strontium aluminum tin hydride (SrAlSnH) (space group #156)
functional: DFT-r2SCAN
average volume per atom: 22 Å³/atom

Cl2 Mn1 O2 Sr2 (space group #139)
functional: DFT-r2SCAN
average volume per atom: 19 Å³/atom